Calculated properties

In2La6CO (Fm-3m, cubic), substitutional Cl impurity at the C site, 1 in every 4 substituted
functional: HSE06 hybrid DFT
remark: doubtful
energy of substitution: -1.86 eV

AlIn6P5Sb2 (P1, triclinic), neutral O in an interstitial position, 28-atom supercell, elemental reference states
functional: MS0
remark: doubtful: it includes the strain energy of another functional's geometry
E_f: -2.90 eV

NiLaSb (P63/mmc, hexagonal)
functional: DFT-LDA
DOS near EF (about ±0.4 eV): 0.617 states/eV per atom

SnGeSiO6 (P312, trigonal)
functional: MACE-MPA-0 (machine-learned potential)
remark: without LO-TO splitting
highest phonon wavenumber at q = 0 (without LO–TO splitting): 754 1/cm

W3Co2Rh (P-1)
functional: r2SCAN+rVV10
computed electronic band gap: 0.00 eV

Ga3Cu4PtY2 (P-4m2, tetragonal)
functional: HISS
DOS near EF (about ±0.4 eV): 0.409 states/eV per atom

Y2Ni3ZnGa4 (P-4m2), neutral Ni vacancy (5-fold site), 30-atom cell
functional: DFT (PBEsol)
DOS near EF (about ±0.4 eV): 0.620 states/eV per atom

GaZnSc2 (P4/mmm, tetragonal), substitutional Li impurity at the Ga site, 1 in every 8 substituted
functional: r2SCAN+SOC
DOS near EF (about ±0.4 eV): 0.628 states/eV per atom